Computed values

## Ruddlesden–Popper Fe2La2SrO7 in #139
r2SCAN+U shifted to the HSE06 gap results
refractive index for 589 nm light polarised normal to the c axis: 2.21
n (E ∥ c, λ = 589 nm): 2.23

## GaCu2AgTe4 in #121
r2SCAN+rVV10 results
Ag 4d projected DOS at the Fermi level (states/eV per Ag atom): 0.25
Cu 3d projected DOS at the Fermi level (states/eV per Cu atom): 0.45
Ga 4s projected DOS at the Fermi level (states/eV per Ga atom): 0.016
Ga 4p projected DOS at the Fermi level (states/eV per Ga atom): 0.089
Te 5s projected DOS at the Fermi level (states/eV per Te atom): 0.012
Te 5p projected DOS at the Fermi level (states/eV per Te atom): 0.85

## CoK2Br5 in #107
r2SCAN+U+rVV10 results
magnitude of e²qQ/h at the Co site: 68.2 MHz
highest ν_NQR(Co): 13.1 MHz

## Pb4GeS5 in #79
r2SCAN+rVV10 results
V/N: 25.2 Å^3/atom

## EuLa2Si2 in #127
r²SCAN results
CIELAB lightness: 74
CIELAB a*: 2
CIELAB b* (+ yellow, − blue): 2
CIE 1976 a,b chroma: 3

## La12Co6Pt in Im-3
r²SCAN results
log-log slope of magnetic moment versus volume: 2.56
bulk modulus −V(∂P/∂V): 40.9 GPa

## AlPd3La4 in #25
r²SCAN results
CIELAB lightness: 77
CIELAB a*: 1
CIELAB b* (+ yellow, − blue): 6
CIE 1976 a,b chroma: 6

## Sn2Nb3Ti3 in #155
r²SCAN results
density of states at the Fermi level with spin-orbit coupling: 1.26 per eV per atom